First-principles data

Crystal  Theory  Remark  Maximum possible log10 k∞ at 200 °C, k∞ in s⁻¹  Maximum possible log10 k∞ at 300 °C, k∞ in s⁻¹  Maximum possible log10 k∞ at 400 °C, k∞ in s⁻¹
gas-phase reaction Ru(EtCp)Et(CO)2 → RuEt(CO)2 + EtCp  a collision-limit estimate on PBE0-D3(BJ)  not checked against measurements  -17.8  -11.0  -6.2